Within Eliashberg theory (on r2SCAN's linear response, with PBEsol's spin-orbit correction), PtY3O in Cmcm, orthorhombic is found to have a clean-limit coherence length (r2SCAN, with any SOC correction) of 211 nm, an electron–phonon coupling constant times mean square phonon energy (r2SCAN, including any spin–orbit correction) of 129 meV² and a r2SCAN logarithmically averaged phonon energy ħω_log, with the spin-orbit coupling correction if any of 10.7 meV.

Within r2SCAN, Cu4SO4Te in P213, cubic is found to have a volume of 13.7 Å3/atom.

Within Boltzmann equation in the hybrid HSE06, Zn4OSe3 in P-43m, cubic is found to have a relative coherence contribution to the lattice thermal conductivity at 300 K (BTE, HSE06) of 2.07 %, a max/min LTC anisotropy at 300 K (DFT-HSE06 + BTE) of 1.00, a HSE06 Boltzmann-transport lattice thermal conductivity κ_l along the poorest-conducting direction at 300 K of 8.07 W/(m·K), a mean relative phonon linewidth at 300 K (BTE, HSE06) of 1.41 %, an average κ_L at 300 K (HSE06, BTE) of 8.07 W/(m·K) and a directionally averaged HSE06 κ_L at 300 K with 20 nm grains of 2.41 W/(m·K).

Lu2CoAl3 in P63/mmc was studied in r2SCAN, where its bulk modulus equals 97 GPa.